DFT results

We ran RPBE on rescaled r²SCAN geometries on cleavage through a sheet of P on Cu sites in the (100) plane of Cu (space group Fm-3m) (3.92 P per nm² or 1 per 4 primitive cells of the plane, neutral cell, cut between atomic planes 1.79 Å apart) (remark: not checked against measurements) and found that its change in the rigid work of separation per P atom (from the pure crystal's) is -0.63 eV, its peak traction (in rigid separation, estimated at r2SCAN's peak opening) is 15.9 GPa and its relative change in the peak traction (from the pure crystal's, estimated at r2SCAN's peak opening) is -12.6 %.

We ran r2SCAN meta-GGA on (111) cleavage through a layer of substitutional P on Ge sites in germanium (space group Fd-3m) (1 P per 4 primitive in-plane unit cells (planar density 1.79 × 10¹⁴ cm⁻²), electrically neutral cell, fracture plane between layers initially 2.46 Å apart) (remark: not checked against measurements) and found that its change in the rigid work of separation per P atom (from the pure crystal's) is -1.29 eV, its peak traction (in rigid separation) is 14.5 GPa and its relative change in the peak traction (from the pure crystal's) is -14.0 %.